Computed values

Compound	System	Functional	Remark	Result
a-InGaO (In:Ga = 2:1)	Ga atom (bonded to 5 O; 3.08 Å from the defect) at an O vacancy (charge +2; the missing O was bonded to 3 Ga; nearest metals Ga at 2.2 Å, Ga at 2.5 Å, Ga at 2.6 Å, Ga at 2.8 Å and Ga at 3.1 Å)	HSE06 on r2SCAN geometries	such values missed their lab check; a learned potential made the glass; the structure isn't a minimum in HSE06; the sign means little, as η is near 1	quadrupole coupling C_Q of ⁷¹Ga -23.0 MHz
amorphous In-Ga oxide (In:Ga = 1:5)	Ga atom (bonded to 4 O; 3.34 Å from the defect) at an O vacancy (charge +2; the missing O was bonded to 1 In and 2 Ga; nearest metals In at 2.3 Å, Ga at 2.5 Å, Ga at 2.9 Å, Ga at 3.1 Å and Ga at 3.3 Å)	r²SCAN	such values missed their lab check; a learned potential made the glass; includes a lasting rearrangement of the glass	quadrupole coupling C_Q of ⁷¹Ga -15.9 MHz; field-gradient asymmetry η 0.45
non-crystalline In–Ga–Zn oxide with [In]:[Ga]:[Zn] = 1:4:1	Ga atom (bonded to 4 O at 1.81 to 1.99 Å), quenched structure 4, no defects	r2SCAN with semicore states	such values missed their lab check; a learned potential made the glass	quadrupole coupling C_Q of ⁷¹Ga 32.8 MHz
a-GaZnO (Ga:Zn = 2:1)	Ga atom (bonded to 4 O at 1.82 to 1.88 Å) (the lower in coupling of 2 such), quenched structure 6, no defects	LAK on r2SCAN geometries	such values missed their lab check; a learned potential made the glass	quadrupole coupling C_Q of ⁷¹Ga -6.9 MHz